Q: What does DFT-r2SCAN give for the (110) surface of Dy2O3 (Ia-3) (ending in Dy over Dy2O6, Dy, DyO2, O, 2 Dy, O, DyO2 and Dy3O6, from the bulk band edges) (remark: 4f levels left out)?
A: The ionization potential is 5.1 eV.

Q: What does DFT-HSE06 give for the (100) surface of C6H16Ag2Cl4N2 (P21/c) (ending in Ag over Cl, from the bulk band edges)?
A: The ionization potential is 7.4 eV.

Task: estimate the DFT-HSE06 result for a (101̄1)-oriented trigonal Bi₂CaSr₂ surface (No. 164) (outermost layer Sr, subsurface Bi, from the bulk band edges).
Answer: ionization potential 2.7 eV

Q: What does DFT-HSE06 give for a (210)-oriented cubic ordered Hg₀.₂₅Cd₀.₇₅Te surface (No. 215) (outermost layer half a layer of Cd, subsurface half a layer of Te, Cd (out of HgCd) and 2 Te, from the bulk band edges)?
A: The ionization potential is 5.4 eV.

Task: estimate the r²SCAN+rVV10 result for the (10-1) surface of Rb2AgAsS4 (P-1) (ending in Ag over Rb2S2, from the bulk band edges).
Answer: ionization potential 4.8 eV

Task: estimate the DFT-HSE06 result for the (101) surface of CaWO4 (I41/a) (ending in O over O, W and O, from the bulk band edges).
Answer: ionization potential 10.4 eV

Q: What does DFT-HSE06 give for a (112)-oriented triclinic ordered NiPSe₁.₅S₁.₅ surface (No. 1) (outermost layer S (out of PS), subsurface Se, Ni, P (out of PS) and Se, from the bulk band edges)?
A: The ionization potential is 6.5 eV.

Q: What does DFT-HSE06 give for a (0001)-oriented hexagonal ZrAl₂Er₂Ba₅O₁₃ surface (No. 194) (outermost layer Al, subsurface 3 O, from the bulk band edges) (remark: 4f levels left out)?
A: The ionization potential is 5.5 eV.

Task: estimate the DFT-HSE06 result for a (101)-oriented monoclinic Rb₂C₆O₄Br₂·2H₂O surface (No. 14) (outermost layer Br, subsurface half a layer of H and O, from the bulk band edges).
Answer: ionization potential 5.5 eV

Task: estimate the DFT-HSE06 result for a (101)-oriented scheelite VLuO₄ surface (outermost layer Lu, subsurface O, from the bulk band edges).
Answer: ionization potential 7.0 eV

Task: estimate the DFT-r2SCAN result for a (001)-oriented tetragonal Bi₂ErO₄Br surface (No. 123) (outermost layer half a layer of Br, subsurface Bi, from the bulk band edges) (remark: 4f levels left out).
Answer: ionization potential 7.0 eV

Task: estimate the DFT-r2SCAN result for a (100)-oriented perovskite GaGdO₃ surface (outermost layer 2 O, subsurface Gd, from the bulk band edges).
Answer: ionization potential 7.0 eV

Q: What does DFT-HSE06 give for a (100)-oriented orthorhombic Al₂PbO₄ surface (No. 40) (outermost layer half a layer of PbO, subsurface AlO, from the bulk band edges)?
A: The ionization potential is 7.6 eV.

Q: What does DFT-r2SCAN give for the (001) surface of LaCuMnSe3 (P21/m) (ending in Se over MnSe, from the bulk band edges)?
A: The ionization potential is 5.3 eV.

Task: estimate the DFT-HSE06 result for a (001)-oriented triclinic MnSb₂F₁₂ surface (No. 2) (outermost layer F, subsurface F, F and Sb, from the bulk band edges).
Answer: ionization potential 10.1 eV

Q: What does r²SCAN+rVV10 give for a (100)-oriented orthorhombic ordered CdTe₀.₇₅S₀.₂₅ surface (No. 25) (outermost layer Cd₂Te₂, subsurface Cd₂TeS, from the bulk band edges)?
A: The ionization potential is 5.6 eV.